DFT results

formula	space group	theory	remark	E − E(Fm-3m) [meV/atom]
ZrS2	P42/nmc	GFN1-xTB (tight binding)	-	-31.02
Pb2ZrNbO6	R3m	DFT-PBEsol	doubtful: it includes the strain energy of another functional's geometry	-11.13